Calculated properties

oxygen vacancy with 2 neighboring O replaced by 2 N near the interface between amorphous SiO2 and amorphous InGaZnO4 (model 2), 0.5 Å from interface 2 on the amorphous InGaZnO4 side; HISS (remark: one site in one model; shallow levels aren't counted; the defect moves or rebonds away from this site; includes a wider rearrangement of the stack); stable charge with the Fermi level at the VBM of amorphous InGaZnO4: 4 e; stable charge with the Fermi level at the CBM of amorphous InGaZnO4: 0.00 e
a-Al2O3/a-InGaZnO4 interface with a nearby oxygen vacancy, z = 5.1 Å into a-InGaZnO4 (z = 0 at interface 2), bonding neighbors: 2 In, 2 Zn; TASK (remark: one site in one model; shallow levels aren't counted; includes a wider rearrangement of the stack; a lower structure may be missing); stable charge with the Fermi level at the VBM of amorphous InGaZnO4: 2 e; stable charge with the Fermi level at the CBM of amorphous InGaZnO4: 0.00 e